According to DFT-PBEsol, VNi2Zn in Cmmm has an electronic density of states near the Fermi level (within about 0.4 eV) of 0.711 states/eV per atom, a Voigt–Reuss–Hill shear modulus of 91.33 GPa, a Hill-averaged Young's modulus of 237.3 GPa, a Poisson's ratio (Voigt–Reuss–Hill average) of 0.299, a polycrystalline longitudinal elastic wave velocity v_l of 6.136 km s⁻¹ and a shear sound speed (polycrystalline) of 3.284 km s⁻¹.